First-principles data

According to one-shot HSE06 on r2SCAN+rVV10 orbitals and geometries, an isolated slab with 4 metal-atom layers built from bulk ferroelectric Pca21 Hf0.5Zr0.5O2 in the (001) orientation (polar axis along c, alternating Hf and Zr planes, 2 H2O adsorbed per 26 Å² surface cell on each side) (remark: not checked against measurements; includes the effect of the field from its faces' net charge; it may have no barrier to the lower form; only metastable) has a surface excess energy per unit area relative to the parent crystal and gaseous H2O at 0 K, averaged over both sides of 0.093 J/m2 and an energy above the monoclinic bulk (space group P21/c), with H2O referenced to the free molecule at 0 K of 105.0 meV per cation.